{"compound": "tungsten disilicide", "space_group": "#139", "system": "randomly placed C atoms on Si sites, 12.2 per 100 lattice sites, or 18% of the Si sites", "method": "r²SCAN on PBEsol geometries", "remark": "the lattice partly rebuilt itself on relaxing; a cell changed shape, which a film might not allow; some light atoms bonded to each other", "estimated relative weight of W states in the Fermi-level PDOS [%]": 82, "estimated relative weight of Si states in the Fermi-level PDOS [%]": 12, "estimated relative weight of C states in the Fermi-level PDOS [%]": 5}
{"compound": "molybdenum disilicide", "space_group": "#139", "system": "randomly placed Mo vacancies, 12.2 per 100 lattice sites, or 37% of the Mo sites", "method": "r²SCAN on PBEsol geometries", "remark": "many defects may have changed form on relaxing", "estimated relative weight of Mo states in the Fermi-level PDOS [%]": 60, "estimated relative weight of Si states in the Fermi-level PDOS [%]": 40}
{"compound": "Al₅W", "space_group": "#182", "system": "randomly placed Al vacancies, 6.2 per 100 lattice sites, or 8% of the Al sites", "method": "r²SCAN on PBEsol geometries", "remark": "many defects may have changed form on relaxing", "estimated relative weight of Al states in the Fermi-level PDOS [%]": 27, "estimated relative weight of W states in the Fermi-level PDOS [%]": 73}
{"compound": "LiAl as a non-crystalline solid", "system": "melt-quenched", "method": "r²SCAN on PBEsol geometries", "remark": "a learned potential made the glass", "rough Li-derived fraction of the atom-projected DOS at the Fermi level [%]": 36, "rough Al-derived fraction of the atom-projected DOS at the Fermi level [%]": 64}
{"compound": "ruthenium", "space_group": "#194", "system": "randomly placed Al atoms on Ru sites, 12.0 per 100 lattice sites", "method": "r²SCAN on PBEsol geometries", "estimated relative weight of Ru states in the Fermi-level PDOS [%]": 100, "estimated relative weight of Al states in the Fermi-level PDOS [%]": 0.0}
{"compound": "nickel monosilicide", "space_group": "#62", "system": "randomly placed interstitial C atoms, 3.1 per 100 lattice sites, begun on the site that a learned potential chose", "method": "r²SCAN on PBEsol geometries", "remark": "the interstitials may not be on their most stable site; many defects may have changed form on relaxing", "estimated relative weight of Ni states in the Fermi-level PDOS [%]": 81, "estimated relative weight of Si states in the Fermi-level PDOS [%]": 17, "estimated relative weight of C states in the Fermi-level PDOS [%]": 2}
{"compound": "tantalum nitride", "space_group": "#187", "system": "randomly placed C atoms on N sites, 5.9 per 100 lattice sites, or 12% of the N sites", "method": "r²SCAN on PBEsol geometries", "estimated relative weight of Ta states in the Fermi-level PDOS [%]": 94, "estimated relative weight of N states in the Fermi-level PDOS [%]": 5, "estimated relative weight of C states in the Fermi-level PDOS [%]": 1}
{"compound": "TiAl", "space_group": "P4/mmm", "system": "randomly placed Ti atoms on Al sites, 2.9 per 100 lattice sites, or 6% of the Al sites", "method": "r²SCAN on PBEsol geometries", "estimated relative weight of Ti states in the Fermi-level PDOS [%]": 98, "estimated relative weight of Al states in the Fermi-level PDOS [%]": 2}
{"compound": "AuAl", "space_group": "#11", "system": "randomly placed Al vacancies, 6.0 per 100 lattice sites, or 12% of the Al sites", "method": "r²SCAN on PBEsol geometries", "remark": "the perfect host distorts too; a cell changed shape, which a film might not allow", "estimated relative weight of Al states in the Fermi-level PDOS [%]": 23, "estimated relative weight of Au states in the Fermi-level PDOS [%]": 77}
{"compound": "Ta", "space_group": "Im-3m", "system": "randomly placed interstitial B atoms, 3.0 per 100 lattice sites", "method": "r²SCAN on PBEsol geometries", "estimated relative weight of Ta states in the Fermi-level PDOS [%]": 100, "estimated relative weight of B states in the Fermi-level PDOS [%]": 0.0}
{"compound": "IrSi", "space_group": "Pnma", "system": "antisite disorder, long-range order parameter 0.50, where 1 is ordered and 0 random", "method": "r²SCAN on PBEsol geometries", "remark": "the lattice partly rebuilt itself on relaxing; a cell changed shape, which a film might not allow; not fully relaxed", "estimated relative weight of Si states in the Fermi-level PDOS [%]": 11, "estimated relative weight of Ir states in the Fermi-level PDOS [%]": 89}
{"compound": "iridium", "space_group": "#225", "system": "randomly placed interstitial H atoms, 5.8 per 100 lattice sites", "method": "r²SCAN on PBEsol geometries", "estimated relative weight of Ir states in the Fermi-level PDOS [%]": 100, "estimated relative weight of H states in the Fermi-level PDOS [%]": 0.0}